Simulation summary

[r²SCAN+U] Ni2Mn3Sb(PO4)6 [P1]: electron effective mass m* = 2.80 m_0
[r2SCAN meta-GGA] Pd-Au-Zn compound PdAuZn2 [P4/mmm]: rigidity modulus = 22.7 GPa, Young's modulus E = 64.8 GPa, Poisson's ratio σ = 0.43, density ρ = 12.2 g/cm³, bulk modulus (K) = 147 GPa, elastic anisotropy index Aᵁ = 39
[r²SCAN+rVV10] Cs3NbPoS3 [R3m]: electron effective mass m* = 1.40 m_0
[r2SCAN meta-GGA] YMn4Ga8 [I4/mmm]: nearest-neighbour Mn–Ga distance = 2.58 Å, nearest-neighbour Y–Ga distance = 3.00 Å